{"formula": "Li8PtO6", "sg": "#148", "xc": "r2SCAN", "mean electron mass [electron masses]": 3.53}
{"formula": "RbNaO", "sg": "P4/nmm", "xc": "r2SCAN", "volume [Å³ per atom]": 18}
{"formula": "Na5CuO2S", "sg": "#123", "xc": "r2SCAN", "net moment [μB per atom]": 0.0}
{"formula": "Lu7Y2Pd5Cu2", "sg": "P4mm", "xc": "r2SCAN", "density [g/cm³]": 9.94, "energy above competing phases [meV/atom]": 31, "cohesive energy [eV/atom]": 4.80, "states at Fermi level [per eV per atom]": 0.74}
{"formula": "NaHg2TaF8", "sg": "#163", "xc": "HSE06", "calculated least direct gap [eV]": 5.74, "density [g/cm³]": 4.94}
{"formula": "HfTaPb5Te", "sg": "P4/nmm", "xc": "r2SCAN+rVV10", "spin polarisation of the current, negative for the minority spin [%]": 0.0, "root-mean-square Fermi velocity [10⁵ m/s]": 7.07, "lowest plasma frequency of any direction [eV]": 1.47, "resistivity times mean free path [10⁻¹⁶ Ω m²]": 16.7, "resistivity times mean free path, along the best axis [10⁻¹⁶ Ω m²]": 11.6, "resistivity times mean free path, along the worst axis [10⁻¹⁶ Ω m²]": 139.2}
{"formula": "NaAcS2", "sg": "#166", "xc": "r2SCAN", "remark": "without LO-TO splitting", "top optical phonon [cm⁻¹]": 238}
{"formula": "Ni2Zn3", "sg": "I4/mmm", "xc": "r2SCAN", "energy of formation [eV per atom]": -0.2}
{"formula": "LiVH4", "sg": "#123", "case": "element: H", "xc": "PET-OMat, harmonic, on a structure that the potential relaxed and DFT didn't", "lowest optical phonon at Γ (negative if imaginary) by a learned potential [cm⁻¹]": 288, "highest phonon at Γ without the LO shift by a learned potential [cm⁻¹]": 1398, "lowest phonon among the waves that double the cell (negative if imaginary) by a learned potential [cm⁻¹]": 97, "most imaginary phonon (negative, or 0 if there is none) by a learned potential [cm⁻¹]": 0, "top of the phonon spectrum by a learned potential [cm⁻¹]": 1419, "mean phonon frequency by a learned potential [cm⁻¹]": 802}
{"formula": "CsLi2TlBr4", "sg": "#115", "xc": "the Bethe-Salpeter equation (on r2SCAN's bands)", "binding energy of the lowest singlet exciton by the Bethe-Salpeter equation [eV]": 0.731, "height of the first bright exciton above the lowest singlet [meV]": 0.000, "total oscillator strength of the first bright exciton [per nm³]": 3.90, "height of the lowest singlet exciton above the lowest triplet [meV]": 199.7}
{"formula": "KAu", "sg": "#225", "xc": "HSE06", "energy of formation [eV per atom]": -0.2}
{"formula": "Ca2GaSi3", "sg": "#156", "xc": "r2SCAN+rVV10", "volume [Å³ per atom]": 21}